Task: estimate the HSE result for a bismuth dopant on a tellurium site (Bi(Te)) in Cu4MnTe4 (space group I-42m, No. 121) (1 in 16).
Answer: total spin moment ms of the cell 13.94 μ_B and largest on-site spin moment 4.256 μ_B

Q: What does r²SCAN give for Te substituting for Cl (site 1 of 2) in CaHCl2 (space group P-1) (1 in 20)?
A: The total spin moment ms of the cell is 1 μ_B.

Q: What does r2SCAN+D3(BJ) give for a neutral gallium antisite on the tellurium site (Ga(Te)) in In2Ga2S3Te (space group P3m1, No. 156) (32-atom cell) (remark: doubtful: the moment doesn't fit the electron count, so bands are partly filled on this k-mesh)?
A: The total spin moment ms of the cell is 0.751 μ_B and the largest on-site spin moment is 0.119 μ_B.

Q: What does r²SCAN give for a sulfur dopant on a phosphorus site (S(P)) in Rb2Mg3GeP4 (space group C222, No. 21) (1 in 16)?
A: The total spin moment ms of the cell is 1 μ_B and the largest on-site spin moment is 0.193 μ_B.

Task: estimate the GGA-PBEsol result for a neutral interstitial hydrogen atom (H(i)) in BaCaRu2O8 (space group R-3, No. 148) (36-atom cell) (remark: doubtful).
Answer: total spin moment ms of the cell 7 μ_B and largest on-site spin moment 0.850 μ_B

Q: What does r²SCAN give for a neutral lanthanum vacancy (V(La)) (site 2 of 2) in La2YScO6 (space group Pm, No. 6) (30-atom cell)?
A: The total spin moment ms of the cell is 1 μ_B and the largest on-site spin moment is 0.633 μ_B.

Q: What does rVV10 give for a nitrogen dopant on a sulfur site (N(S)) in W3MoS2Se6 (space group P-6m2, No. 187) (1 in 6) (remark: doubtful)?
A: The total spin moment ms of the cell is 0.109 μ_B and the largest on-site spin moment is 0.019 μ_B.

Task: estimate the r²SCAN result for a copper dopant on a zinc site (Cu(Zn)) in Cd2Zn2S3Se (space group Fmm2, No. 42) (10% Cu).
Answer: total spin moment ms of the cell 1 μ_B and largest on-site spin moment 0.404 μ_B

Task: estimate the GGA-PBEsol result for a manganese dopant on a silicon site (Mn(Si)) in chalcopyrite CdSiP2 (1 in 10).
Answer: total spin moment ms of the cell 3 μ_B and largest on-site spin moment 2.631 μ_B

Task: estimate the r²SCAN result for Nb substituting for Si in orthorhombic MgSiN2 (space group Pna21) (1 in 8).
Answer: total spin moment ms of the cell 1 μ_B

Task: estimate the LDA result for Ru substituting for Ga in zinc-blende GaN (space group F-43m) (1 in 16).
Answer: total spin moment ms of the cell 0.925 μ_B and largest on-site spin moment 0.457 μ_B

Q: What does r2SCAN+D4 give for an oxygen dopant on a fluorine site (O(F)) in RaFAt (space group P4/nmm, No. 129) (1 in 8)?
A: The total spin moment ms of the cell is 1 μ_B and the largest on-site spin moment is 0.758 μ_B.